Simulation summary

DFT (r2SCAN) run on Ni21Al2B6 (space group Fm-3m) (remark: metallic, and in good metals electrons carry most of the heat) finished: bulk over shear modulus = 2.46, longitudinal sound speed = 6.80 km/s, transverse sound speed = 3.49 km/s, mean sound speed = 3.91 km/s, Debye temperature = 548 K, minimum lattice thermal conductivity = 1.7 W/(m K)
r²SCAN+U run on AlCr2VO6 (space group R3) finished: bulk over shear modulus = 1.92, longitudinal sound speed = 9.08 km/s, transverse sound speed = 5.03 km/s, mean sound speed = 5.61 km/s, Debye temperature = 787 K, minimum lattice thermal conductivity = 2.4 W/(m K)
r²SCAN+U run on Mn1 O4 P1 Rb1 (space group P21, #4) finished: bulk over shear modulus = 2.30, longitudinal sound speed = 4.15 km/s, transverse sound speed = 2.18 km/s, mean sound speed = 2.43 km/s, Debye temperature = 288 K, minimum lattice thermal conductivity = 0.75 W/(m K)
r²SCAN+rVV10 run on BaY2Se3 (space group P-3m1) (remark: metallic, and in good metals electrons carry most of the heat) finished: bulk over shear modulus = 1.89, longitudinal sound speed = 4.52 km/s, transverse sound speed = 2.52 km/s, mean sound speed = 2.80 km/s, Debye temperature = 278 K, minimum lattice thermal conductivity = 0.59 W/(m K)
DFT (r2SCAN) run on Al1 B1 O4 Sn1 (space group Pnma, #62) finished: bulk over shear modulus = 1.46, longitudinal sound speed = 6.42 km/s, transverse sound speed = 3.84 km/s, mean sound speed = 4.25 km/s, Debye temperature = 562 K, minimum lattice thermal conductivity = 1.6 W/(m K)
r²SCAN+rVV10 run on Ga2 Hg1 Se2 (space group R-3m, #166) finished: bulk over shear modulus = 1.86, longitudinal sound speed = 2.70 km/s, transverse sound speed = 1.51 km/s, mean sound speed = 1.68 km/s, Debye temperature = 168 K, minimum lattice thermal conductivity = 0.36 W/(m K)
DFT (r2SCAN) run on SrBiO2I (space group Cmcm) finished: bulk over shear modulus = 1.80, longitudinal sound speed = 3.33 km/s, transverse sound speed = 1.88 km/s, mean sound speed = 2.09 km/s, Debye temperature = 218 K, minimum lattice thermal conductivity = 0.48 W/(m K)
DFT (r2SCAN) run on monoclinic barium bismuthate (space group C2/m, #12) finished: bulk over shear modulus = 2.57, longitudinal sound speed = 4.78 km/s, transverse sound speed = 2.42 km/s, mean sound speed = 2.71 km/s, Debye temperature = 317 K, minimum lattice thermal conductivity = 0.82 W/(m K)
DFT (r2SCAN) run on Al1 Pt3 Si5 (space group C2/c, #15) (remark: metallic, and in good metals electrons carry most of the heat) finished: bulk over shear modulus = 3.86, longitudinal sound speed = 5.11 km/s, transverse sound speed = 2.24 km/s, mean sound speed = 2.53 km/s, Debye temperature = 299 K, minimum lattice thermal conductivity = 0.84 W/(m K)
DFT (r2SCAN) run on Ga5 Ti2 Zr1 (space group I4/mmm, #139) (remark: metallic, and in good metals electrons carry most of the heat) finished: bulk over shear modulus = 1.50, longitudinal sound speed = 5.67 km/s, transverse sound speed = 3.37 km/s, mean sound speed = 3.73 km/s, Debye temperature = 439 K, minimum lattice thermal conductivity = 1.1 W/(m K)
r²SCAN+rVV10 run on Ba3 P1 Sb1 (space group P21/c, #14) finished: bulk over shear modulus = 2.07, longitudinal sound speed = 3.10 km/s, transverse sound speed = 1.68 km/s, mean sound speed = 1.88 km/s, Debye temperature = 164 K, minimum lattice thermal conductivity = 0.31 W/(m K)
DFT (r2SCAN) run on Cu3 In1 Ni2 (space group P6/mmm, #191) (remark: metallic, and in good metals electrons carry most of the heat) finished: bulk over shear modulus = 2.54, longitudinal sound speed = 5.06 km/s, transverse sound speed = 2.57 km/s, mean sound speed = 2.88 km/s, Debye temperature = 363 K, minimum lattice thermal conductivity = 1.0 W/(m K)
DFT (r2SCAN) run on MoNiRu (space group Cmcm) (remark: metallic, and in good metals electrons carry most of the heat) finished: bulk over shear modulus = 2.51, longitudinal sound speed = 6.31 km/s, transverse sound speed = 3.22 km/s, mean sound speed = 3.61 km/s, Debye temperature = 455 K, minimum lattice thermal conductivity = 1.3 W/(m K)
DFT (r2SCAN) run on Ca2Rh4Ge3Sb (space group P-4m2) (remark: metallic, and in good metals electrons carry most of the heat) finished: bulk over shear modulus = 3.26, longitudinal sound speed = 4.83 km/s, transverse sound speed = 2.25 km/s, mean sound speed = 2.54 km/s, Debye temperature = 285 K, minimum lattice thermal conductivity = 0.74 W/(m K)
DFT (r2SCAN) run on Bi1 Cu2 O6 V1 (space group P-1, #2) finished: bulk over shear modulus = 2.61, longitudinal sound speed = 4.76 km/s, transverse sound speed = 2.40 km/s, mean sound speed = 2.69 km/s, Debye temperature = 343 K, minimum lattice thermal conductivity = 0.97 W/(m K)
r²SCAN+rVV10 run on C8H24MnN2Se10Sn4 (space group I-4, #82) finished: bulk over shear modulus = 1.96, longitudinal sound speed = 2.72 km/s, transverse sound speed = 1.50 km/s, mean sound speed = 1.67 km/s, Debye temperature = 201 K, minimum lattice thermal conductivity = 0.52 W/(m K)